Computed values

MgTe (R-3m, #166), neutral V_Te defect, 28-atom cell, Mg-rich
functional: rVV10
energy of formation: 1.5 eV

Pd12NiSn3 (P4/mmm, #123), neutral V_Pd defect (site 1 of 5), 32-atom cell, from the pure elements
functional: DFT-r2SCAN
energy of formation: 0.8 eV

YTe2 (P4/nmm, #129), neutral Te_Y defect, 24-atom cell, Y-rich
functional: DFT-r2SCAN
remark: doubtful: the cell's symmetry or starting geometry may have kept it from a lower structure
energy of formation: 7.4 eV

Ga5AlN3P3 (Cm, #8), neutral V_P defect (site 1 of 3), 36-atom cell, from the pure elements
functional: r2SCAN+rVV10
energy of formation: 2.8 eV

Ga4NP2As (P-4m2, #115), neutral Ga_As defect, 32-atom cell, from the pure elements
functional: DFT-PBEsol
energy of formation: 1.5 eV

Pb4CdSe2Te3 (Cm, #8), neutral Te_Pb defect (site 1 of 4), 30-atom cell, from the pure elements
functional: PET-MAD-S 1.6 (machine-learned potential)
energy of formation: 2.0 eV

BaCa3Pd (I4mm, #107), neutral Ca_Ba defect, 25-atom cell, from the pure elements
functional: r2SCAN+D3(BJ)-ATM
energy of formation: 0.0 eV

Ca5CoO6 (C2/m, #12), neutral V_Ca defect (site 1 of 3), 36-atom cell, from the pure elements
functional: DFT-PBEsol
energy of formation: 4.6 eV

Hg2AsCl2 (C2/m, #12), neutral Hg_Cl defect (site 2 of 3), 40-atom cell, from the pure elements
functional: PBEsol+D3(BJ)
remark: doubtful: it includes the strain energy of another functional's geometry
energy of formation: 2.4 eV

Ga3Al3PAs5 (Pmm2, #25), neutral P_Al defect (site 1 of 2), 24-atom cell, from the pure elements
functional: DFT-HSE06
remark: doubtful: it includes the strain energy of another functional's geometry
energy of formation: 3.3 eV

ZrSi2C3 (Pmm2, #25), neutral V_C defect (site 3 of 4), 48-atom cell, from the pure elements
functional: DFT-r2SCAN
energy of formation: 0.1 eV

Hf5VC2N4 (P3m1), neutral N vacancy (site 3 of 4), 48-atom cell, from the pure elements
functional: DFT-r2SCAN
remark: doubtful: the cells may differ in a second way, such as a distortion that only some of them made, so their differences needn't come from the stated change
energy of formation: 3.4 eV

Sr2Zn5Sn3 (P4mm, #99), neutral Sn_Zn defect (next to 2 Sn and 2 Zn), 30-atom cell, from the pure elements
functional: DFT (LDA)
remark: doubtful: it includes the strain energy of another functional's geometry
energy of formation: -0.2 eV

Ti5CuSb2 (C2/c, #15), neutral Sb_Cu defect, 32-atom cell, from the pure elements
functional: DFT-HSE06
remark: doubtful: it includes the strain energy of another functional's geometry
energy of formation: -2.1 eV

Ti5Ge2Sb (I4/mcm, #140), neutral Sb_Ge defect, 32-atom cell, from the pure elements
functional: DFT (LDA)
remark: doubtful: it includes the strain energy of another functional's geometry
energy of formation: 0.4 eV

Zn6S5Se (Pm, #6), neutral V_S defect (site 5 of 5), 24-atom cell, from the pure elements
functional: DFT-HSE06
remark: doubtful: it includes the strain energy of another functional's geometry
energy of formation: 3.8 eV

MgZrTa2O8 (P2), neutral Ta vacancy (site 1 of 2), 24-atom cell, from the pure elements
functional: r2SCAN+D3(BJ)
energy of formation: 18.7 eV

MgRuAs (Pnma), neutral O interstitial, 24-atom cell, from the pure elements
functional: DFT-HSE06
remark: doubtful: it includes the strain energy of another functional's geometry
energy of formation: -1.4 eV

AuCu7 (Fm-3m), neutral Cu-on-Au antisite, 32-atom cell, Cu-rich
functional: DFT-HSE06
remark: doubtful: it includes the strain energy of another functional's geometry
energy of formation: -0.1 eV

NaAu3HfTe4 (P-43m, #215), neutral V_Hf defect, 36-atom cell, from the pure elements
functional: SCAN+rVV10
remark: doubtful: it includes the strain energy of another functional's geometry
energy of formation: 4.3 eV

YTlSeTe (P-6m2, #187), neutral Se_i defect, 32-atom cell, from the pure elements
functional: DFT-PBEsol
energy of formation: 0.6 eV

MgCdZn2Se4 (P3m1, #156), neutral Zn_i defect, 32-atom cell, from the pure elements
functional: optB88-vdW
remark: doubtful: it includes the strain energy of another functional's geometry
energy of formation: 1.9 eV

Ca2IrO4 (Cmmm), neutral Ir-on-Ca antisite, 28-atom cell, from the pure elements
functional: DFT-r2SCAN
energy of formation: 6.3 eV

La3HfSb5 (P63/mcm), neutral La vacancy, 36-atom cell, from the pure elements
functional: DFT-HSE06
remark: doubtful: it includes the strain energy of another functional's geometry
energy of formation: 4.6 eV

Mg3Y3PdGa2 (P31m), neutral Ga-on-Mg antisite, 27-atom cell, from the pure elements
functional: SevenNet-l3i5 (machine-learned potential)
energy of formation: -0.4 eV

Mo5RuPtAl (Pmm2, #25), neutral V_Ru defect, 32-atom cell, from the pure elements
functional: DFT-HSE06
remark: doubtful: it includes the strain energy of another functional's geometry
energy of formation: 3.1 eV

ScNiAlO4 (Imma), neutral Ni vacancy, 28-atom cell, from the pure elements
functional: DFT-PBEsol
remark: not the ground state
energy of formation: 1.4 eV

MgZn4Se4Te (Cm, #8), neutral V_Se defect (site 4 of 4), 30-atom cell, from the pure elements
functional: SCAN+rVV10
remark: doubtful: it includes the strain energy of another functional's geometry
energy of formation: 4.0 eV

BaSrAl4O8 (Imm2, #44), neutral V_O defect (site 2 of 3), 28-atom cell, from the pure elements
functional: DFT-HSE06
remark: doubtful: it includes the strain energy of another functional's geometry
energy of formation: 6.2 eV

Mg3Ni4P4 (C2/m, #12), neutral Ni_Mg defect (6-fold site), 33-atom cell, from the pure elements
functional: DFT-PBEsol
energy of formation: 1.1 eV

Hg6ZnSe3Te4 (Cm, #8), neutral V_Te defect (site 1 of 4), 42-atom cell, from the pure elements
functional: BEEF-vdW
remark: doubtful: it includes the strain energy of another functional's geometry
energy of formation: 0.4 eV

SrW4O12 (Im-3m, #229), neutral C_i defect, 34-atom cell, from the pure elements
functional: PET-MAD-S 1.6 (machine-learned potential)
remark: doubtful: the cell's symmetry or starting geometry may have kept it from a lower structure
energy of formation: 8.9 eV